compound, case, method, remark, result
gaseous AsFCl2, name: dichlorofluoroarsine, ωB97M-V//ωB97X-D3(BJ), -, As(4p) character of the attached electron's orbital at the anion's equilibrium geometry 74 %; Cl(3p) character of the attached electron's orbital at the anion's equilibrium geometry 18 %; F(2p) character of the attached electron's orbital at the anion's equilibrium geometry 6 %; RMS radius of the excess-electron orbital in the relaxed anion 1.8 Å
gaseous AsH2(OSiMe3), name: (trimethylsiloxy)arsine, ωB97M-V//ωB97X-D3(BJ), -, As(4p) character of the attached electron's orbital at the anion's equilibrium geometry 72 %; O(2p) character of the attached electron's orbital at the anion's equilibrium geometry 19 %; residual weight of the relaxed anion's extra-electron orbital after projecting out the occupied free-atom shells 4 %; RMS radius of the excess-electron orbital in the relaxed anion 2.1 Å
gaseous AsH2(OMe), name: methoxyarsine, ωB97M-V//ωB97X-D3(BJ), the ion is at best metastable, As(4p) character of the attached electron's orbital at the anion's equilibrium geometry 67 %; O(2p) character of the attached electron's orbital at the anion's equilibrium geometry 17 %; residual weight of the relaxed anion's extra-electron orbital after projecting out the occupied free-atom shells 9 %; RMS radius of the excess-electron orbital in the relaxed anion 2.2 Å
gaseous As2H4, name: diarsane, ωB97M-V//ωB97X-D3(BJ), -, As(4p) character of the attached electron's orbital at the anion's equilibrium geometry 93 %; residual weight of the relaxed anion's extra-electron orbital after projecting out the occupied free-atom shells 5 %; RMS radius of the excess-electron orbital in the relaxed anion 2.8 Å
gaseous AsH2(NEt2), name: (diethylamino)arsine, ωB97M-V//ωB97X-D3(BJ), the ion is at best metastable, As(4p) character of the attached electron's orbital at the anion's equilibrium geometry 78 %; N(2p) character of the attached electron's orbital at the anion's equilibrium geometry 12 %; residual weight of the relaxed anion's extra-electron orbital after projecting out the occupied free-atom shells 5 %; RMS radius of the excess-electron orbital in the relaxed anion 2.1 Å
gaseous AsHEt, name: ethylhydridoarsenic, ωB97M-V//ωB97X-D3(BJ), -, As(4p) character of the attached electron's orbital at the anion's equilibrium geometry 94 %; RMS radius of the excess-electron orbital in the relaxed anion 1.9 Å
gaseous AsF2Cl, name: chlorodifluoroarsine, ωB97M-V//ωB97X-D3(BJ), -, As(4p) character of the attached electron's orbital at the anion's equilibrium geometry 76 %; F(2p) character of the attached electron's orbital at the anion's equilibrium geometry 12 %; Cl(3p) character of the attached electron's orbital at the anion's equilibrium geometry 9 %; RMS radius of the excess-electron orbital in the relaxed anion 1.7 Å
gaseous AsHCl2, name: dichloroarsine, ωB97M-V//ωB97X-D3(BJ), -, As(4p) character of the attached electron's orbital at the anion's equilibrium geometry 78 %; Cl(3p) character of the attached electron's orbital at the anion's equilibrium geometry 21 %; RMS radius of the excess-electron orbital in the relaxed anion 1.8 Å
gaseous AsHF2, name: difluoroarsine, ωB97M-V//ωB97X-D3(BJ), -, As(4p) character of the attached electron's orbital at the anion's equilibrium geometry 84 %; F(2p) character of the attached electron's orbital at the anion's equilibrium geometry 14 %; RMS radius of the excess-electron orbital in the relaxed anion 1.6 Å